Computed values

DFT (r2SCAN) run on low-density amorphous InGaZnO₄ (4.75 g/cm³), Zn atom (bonded to 4 O; 3.45 Å from the defect) at interstitial H (charge -1; as a hydroxyl; nearest metals Ga at 2.4 Å, In at 2.5 Å, In at 2.6 Å, In at 2.8 Å and Ga at 3.0 Å) (remark: such values missed their lab check; a learned potential made the glass; it may ionize in a larger cell; metals trap two of the electrons, and in HSE06 such forms are almost never as stable as charge +1) finished: quadrupole coupling C_Q of ⁶⁷Zn = 19.4 MHz, field-gradient asymmetry η = 0.41
LAK on r2SCAN geometries run on amorphous In-Zn oxide (In:Zn = 1:3), Zn atom (bonded to 4 O at 1.99 to 2.10 Å), defect-free, quenched sample 4 (remark: such values missed their lab check; a learned potential made the glass) finished: quadrupole coupling C_Q of ⁶⁷Zn = 20.6 MHz
HSE06 on r2SCAN geometries run on amorphous InGaZnO_x (In/Ga/Zn molar ratio 1/3/6), Zn atom (with a share of the trapped electrons; neighbours O at 1.90, 1.95 and 2.03 Å; nearest metal Zn at 2.58 Å; 2.61 Å from the defect) at an O vacancy holding one H (charge -1; as H on metal; the missing O was bonded to 2 Ga and 2 Zn; nearest metals Ga at 1.8 Å, Ga at 2.2 Å, Zn at 2.4 Å, Zn at 2.6 Å and Zn at 2.9 Å) (remark: such values missed their lab check; a learned potential made the glass; metals trap two of the electrons, and in HSE06 such forms are almost never as stable as charge +1) finished: quadrupole coupling C_Q of ⁶⁷Zn = 25.0 MHz, field-gradient asymmetry η = 0.43
LAK on r2SCAN geometries run on amorphous In-Ga-Zn oxide (In:Ga:Zn = 1:1:2), Zn atom (bonded to 4 O at 1.92 to 2.09 Å), defect-free, quenched sample 5 (remark: such values missed their lab check; a learned potential made the glass; the sign means little, as η is near 1) finished: quadrupole coupling C_Q of ⁶⁷Zn = -14.3 MHz